Calculated properties

| Compound | Symmetry | Case | Theory | Remark | Result |
|---|---|---|---|---|---|
| O vacancy in the vicinity of the a-InGaZnO4/a-SiO2 interface (model no. 2) | - | 2.3 Å from interface 1 in a-InGaZnO4, coordinated by 1 Ga, 1 In and 1 Zn, EF at the a-InGaZnO4 VBM, chemical potential referenced to O2 molecules | HSE06 | one site in one model; not checked against measurements | formation energy of the +1 charge state 2.00 eV |
| single carbon atom on an unsupported h-BN monolayer missing one boron atom | - | at the point of landing | r²SCAN+rVV10 | - | out-of-plane distance from the sheet's midplane 0.22 Å; Bader effective charge of C 1.24 e; magnetic moment in the PAW sphere of C 0.40 μB; shortest distance between the guest C and the N atoms of the sheet 1.42 Å; displacement of the most displaced sheet atom 0.40 Å; net magnetic moment 1 μ_B |
| gaseous CF3CH2CH3 | - | name: 1,1,1-trifluoropropane | binary-encounter-Bethe (BEB) theory on Hartree-Fock orbitals with an ωB97M-V threshold | not checked against measurements | total electron-impact ionization cross section at 200 eV 8.10 Å²; total electron-impact ionization cross section at 500 eV 5.17 Å²; total electron-impact ionization cross section at 1000 eV 3.25 Å² |
| H-capped silicon (100)-(2×1) surface, one H on each atom of the dimers | - | reaction butanal → C4H8O(H)* (in which the surface's Si-H bond parts, with what it took from the surface in brackets), 1.18 nm² surface unit cell, gas-phase pressure of 10 Pa | transition-state theory on r²SCAN+rVV10 | this method missed its lab check on sticking probabilities; with estimated vibrations | log10 of net reaction events per site per second at 150 °C, disregarding competing reactions -11.3; log10 of net reaction events per site per second at 250 °C, disregarding competing reactions -9.3; log10 of net reaction events per site per second at 350 °C, disregarding competing reactions -7.9; log10 of net reaction events per site per second at 450 °C, disregarding competing reactions -6.9 |
| native cobalt oxide, modelled as wurtzite CoO(0001) with 5.7 bridging OH/nm² | - | reaction O-H* + HfCp(OMe)3 → O-Hf(C5H5)(OMe)2* + MeOH (HfCp(OMe)3 = (cyclopentadienyl)trimethoxohafnium), 1.40 nm² surface unit cell, gas-phase pressure of 10 Pa | transition-state theory on HSE06-D3(BJ)//r²SCAN+rVV10 | r2SCAN+rVV10 missed its lab check on sticking probabilities | log10(k_−1/s⁻¹) for the reverse step at 250 °C 12.7; log10 of the reaction probability at 250 °C 0.0 |
| the gas-phase ion-pair formation e⁻ + SnHI → SnI⁺ + H⁻ + e⁻ | - | - | CCSD(T)//ωB97X-D3(BJ) | not checked against measurements | Eth (thermochemical, 0 K) 8.73 eV |
| amorphous InGaZnO4 with a surface OH density of 6.9 nm⁻² | - | N atom (in C11H24N3Zr; bonded to H, 2 C and Zr; donating an H bond to O) of reacted ZrCp(NMe2)3 (turned into C11H24N3Zr (with H from the slab, on Ga and O)), surface concentration Γ = 0.86 nm⁻² | r²SCAN ΔSCF on r²SCAN+rVV10 geometries | not checked against measurements; one small patch, and a learned potential made the glass; the surface is metastable, as it has a lower form; other products may be lower | N 1s XPS peak shift on the binding-energy scale, referenced to the N site bonded to 2 C and Zr in the gas-phase ZrCp(NMe2)3 precursor 2.01 eV; initial-state part of the N 1s shift (relative to N bonded to 2 C and Zr in gaseous ZrCp(NMe2)3) 2.51 eV; final-state (screening) part of the N 1s shift (relative to N bonded to 2 C and Zr in gaseous ZrCp(NMe2)3) -0.50 eV |
| gas-phase ion-pair formation e⁻ + SnMe2F → SnMe2⁺ + F⁻ + e⁻ | - | - | PBE0-D3(BJ)//ωB97X-D3(BJ) | not checked against measurements | Eth (thermochemical, 0 K) 8.35 eV |
| isolated system of one neutral yttrium atom and one neutral tellurium atom | - | lowest electronic state found, positive when Te carries the partial positive charge | scalar-relativistic r²SCAN | - | dipole moment at R = 0.8 Å -3.29 D; dipole moment at R = 0.9 Å -3.48 D; dipole moment at R = 1 Å -3.62 D; dipole moment at R = 1.1 Å -3.46 D; dipole moment at R = 1.2 Å -0.59 D; dipole moment at R = 1.3 Å -0.98 D |
| amorphous TiO2 with 4.1 OH per nm² | - | reaction O-H* + MoO2Cl2 → O-MoO2Cl* + HCl at a full inhibitor layer of butanethiol (bound by BuSH + OH* → C4H9S* + H2O; 2.7 per nm²), 1.46 nm² cell | optB88-vdW//r²SCAN+rVV10 | not checked against measurements; an unconfirmed saddle; one patch of a glass that a learned potential made | transition-state energy relative to the separated reactants -0.55 eV; surface reaction barrier starting from the adsorbed state 0.77 eV; increase in TS energy caused by the inhibitor, relative to the uninhibited surface, each at its best site 0.23 eV |
| cubic niobium nitride (NbN) | Fm-3m | stretched along [100], otherwise unconstrained | RPBE | not checked against measurements; in r2SCAN the structure is unstable, or nearly so, even before it's strained; earlier instabilities weren't tested | engineering strain at the peak of the tensile stress–strain curve 12.5 % |
| CCHCHCC(a) → CHCHCC(a) + C(a), RhAl(110), Al/Rh termination | - | - | RPBE//rev-vdW-DF2 | the barrier may be too low, as DFT didn't follow the whole path | activation energy (Ea) relative to the adsorbed reactant state 2.01 eV |
| gas-phase dissociative electron attachment e⁻ + Ti(NEtMe)4 → Ti(NEtMe)3 + NEtMe⁻ | - | - | r²SCAN-D4//ωB97X-D3(BJ) | not checked against measurements | Eth (thermochemical, 0 K) 2.81 eV |
| monoclinic (P21/c) ZrO2 with Lu on 12.5% of the cation sites and Nb on 12.5% of the cation sites | - | stress-free, one quasi-random Zr24Lu4Nb4O64 cell | r²SCAN+rVV10 | - | theoretical density 6.367 g/cm³; effective polar phonon frequency 338 1/cm |
| Nb2N | P-31m | Ru migration by the vacancy mechanism, on Nb's site, paired with a vacancy of Nb | RPBE on r²SCAN geometries | not checked against measurements; a structure wasn't relaxed in its final electronic state | solute–vacancy binding energy (positive = attractive) 0.52 eV |
| P_Si in ZrSi2(021) (Si-terminated, top-plane site) | - | axes c < a < b | RPBE on rescaled rev-vdW-DF2 geometries | the same calculation in rev-vdW-DF2 missed its lab check on pure metals | energy change on replacing one silicon atom with phosphorus drawn from gaseous PH3 less 3/2 H2, the removed atom going to solid silicon -1.08 eV; E_segr from a like site at 5.6 Å depth to this site (negative if exothermic) -0.90 eV |
| CCHCH2CH(O)CHC* + O* → CCHCH(O)CH2CC* + OH* on W(110) | - | - | r²SCAN+rVV10//rev-vdW-DF2 | the same calculation in rev-vdW-DF2 missed its lab check | activation energy Ea (reference: reactants adsorbed separately) 1.60 eV |
| an extra Nb atom in amorphous Ta4N5 | - | relaxed from the largest voids, mean over sites | r2SCAN | a learned potential made the glass | Bader partial charge of niobium at the transition state of the lowest-activation-energy hop 1.45 e; QTAIM atomic volume of Nb at the saddle point of the hop with the smallest migration barrier 14.2 Å3; magnetic moment of Nb at the saddle point of the jump with the lowest migration barrier 0.0 μ_B; Nb nearest-neighbor distance in the transition state of the easiest hop 2.02 Å |
| AlN, layered hexagonal, buckling suppressed by constraint, cation-site dopants Zn (4.17%) and Ti (4.17%) | - | no applied stress, one SQS realization with cell contents Al44Zn2Ti2N48 | r²SCAN+rVV10 | not checked against measurements | a-axis lattice parameter 3.302 Å; unit-cell parameter c 4.164 Å |
| a-Ga2O3 | - | Ga atom (neighbours O at 1.89, 1.90, 1.94, 1.95 and 1.95 Å; nearest metal Ga at 2.89 Å; 4.93 Å from the defect) at an O vacancy (charge +1; the missing O was bonded to 3 Ga; nearest metals Ga at 1.8 Å, Ga at 1.9 Å, Ga at 2.2 Å, Ga at 3.4 Å and Ga at 3.5 Å) | r2SCAN | a learned potential made the glass; this form is never the stable one in HSE06 | site-projected s spin magnetisation (PAW sphere) 0.003 electrons; p contribution to the atom's net spin in its projector augmented-wave (PAW) sphere 0.003 electrons; net spin of d character in the atom's projector augmented-wave sphere 0.001 electrons |
| bare NiAl(110) surface | - | reaction Hf(NMe2)4 → C8H23HfN4* + H* (by C-H scission; Hf(NMe2)4 = tetrakis(dimethylamido)hafnium) at a full inhibitor layer of aniline (bound by aniline → C6H6N* + ½ H2; 4.3 per nm²), less one molecule per cell,, 0.92 nm² surface unit cell, gas-phase pressure of 10 Pa | transition-state theory on r²SCAN+rVV10 | not checked against measurements; a product has no bond to the surface, and might desorb; assumes that the H is carried off; crowded by its periodic images; with estimated vibrations | log10 of net reaction events per site per second at 150 °C, disregarding competing reactions -13.6; log10 of net reaction events per site per second at 250 °C, disregarding competing reactions -12.3; log10 of net reaction events per site per second at 350 °C, disregarding competing reactions -11.4 |
| orthorhombic titanium silicide (TiSi) | Pnma | migration of a lattice Ti atom into a neighboring V_Ti site, hop length 3.23 Å, hop vector (0.15, 0.5, 0.5) in units of the lattice vectors a, b, c | RPBE + a wind-force scattering model | the same calculation in r2SCAN missed its lab check; may be far off, as the crystal has few carriers; its sign is often wrong in transition metals | wind effective charge–resistivity product K for current along the hop direction (negative if the atom is pushed with the electrons) -139 μΩ·cm |
| 4-atom Ni cluster on single-layer hexagonal BN | - | lowest-energy flat-lying configuration | r²SCAN+rVV10 | - | minimum Ni–Ni distance within the cluster 2.17 Å; shortest distance to a surface N atom 2.11 Å; sum of the Bader charges of the cluster atoms 0.28 e; net spin magnetization of the cluster by Hirshfeld partitioning 4.1 μ_B; E_adh, frozen free-cluster reference (positive = bound) 1.26 eV |
| gallium nitride (GaN) | - | phosphorus-vacancy pair (P(N)–V(N)), charge -1, atom: Ga with 2 N at 1.99 Å, 1 P at 2.29 Å and 1 Ga at 2.49 Å, 1.7 Å from the defect | r²SCAN ΔSCF | such values missed their lab check, which had only other elements | Ga 2p XPS chemical shift relative to the defect-free host -0.92 eV; initial-state contribution to the Ga 2p core-level shift relative to the perfect crystal -0.36 eV; screening contribution to the Ga 2p binding-energy shift with respect to the pristine crystal -0.56 eV |
| cubic diamond (C) | - | palladium at a substitutional site, q = -1, 3 unpaired spins | PBEsol | its small supercell probably lowers the symmetry; from a small supercell, whose images affect the defect strongly | Pd–C distance to the 4 nearest C neighbors 1.86 Å; Pd–C stretching force constant for the 4 nearest C neighbors 25.4 eV/Å² |
| cubic Ir-Al compound IrAl | Pm-3m | sulfur hopping between interstitial positions, exposed to S2 at 1 bar, extrapolated from infinite dilution, ignoring compound formation | r²SCAN + harmonic transition-state theory | not checked against measurements; the real crystal is probably full of vacancies, unlike this ideal one; the small cell strains the interstitial, raising its energy; the small cell strains the saddle, raising its energy | log10 permeability in atoms/(m·s) at 100 °C -78.6; log10 permeability in atoms/(m·s) at 400 °C -35.9; log10 permeability in atoms/(m·s) at 800 °C -16.0 |
| gas-phase reaction [InEt3]2 → 2 InEt3 | - | - | CCSD(T)//PBE0-D3(BJ) | the dimer is a loose pair | ΔH_diss(298 K) 49.7 kJ/mol |
| tetragonal titanium aluminum nitride (TiAlN2) | I4_1/amd | tin substitutional on aluminum, alloy with ordered site occupancies | r2SCAN | not checked against measurements | heat of solution of tin (references: bulk Sn and bulk Al) 5.62 eV |
| the reaction AlH2(CH3CH(CH3)O)* → AlH(CH3CH(CH3)O)* + H* on Al-terminated Al3Ti(110) | - | - | optB88-vdW//rev-vdW-DF2 | this method puts whole depositions too far uphill | reaction energy at infinite separation of the adsorbed species 0.07 eV |
| Ti-substituted Pca2₁ ZrO2, 12.5% of cation sites | - | (001) layer strained biaxially by -2%, random alloy modelled by a single Zr28Ti4O64 SQS, no domain walls, long axis as 1 and polarization direction as 3, fluorite taken as the nonpolar reference | LDA | not checked against measurements | second-order elastic constant C44 85 GPa; second-order elastic constant C55 98 GPa; second-order elastic constant C66 145 GPa |
| borosilicate glass with a 4:15 molar ratio of boron to silicon (model composition Si30B8O72) | - | reaction Si-O + H2O → Si-OH + H-O of one molecule with one Si-O bond, attack at the Si of one SiO4 unit, 1.63 Å bond taken as typical, leaving O shared by 2 Si with a bridging angle of 124° | r²SCAN+rVV10 | barely checked against measurements; the glass is a bond-switching model; probably about 0.2 eV too low, to judge by coupled cluster on molecules; a higher saddle may lie on the way | transition-state energy relative to the gas-phase molecule and pristine glass 1.24 eV; reaction barrier measured from the molecule's most stable state beside the bond 1.85 eV |
| 2H-MoSe2 | - | indium substitutional on molybdenum | r²SCAN+rVV10 with HSE06 band edges | a charge may not be stable; this method missed its lab check | most positive stable charge state 1 e; lowest stable net charge -2 e |